Y2ScInAlN5 (Imm2) by DFT-LDA (remark: doubtful: it includes the strain energy of another functional's geometry) -> energy of mixing from Sc3InAlN5 and Y3InAlN5 in the Imm2 structure 10.29 meV/atom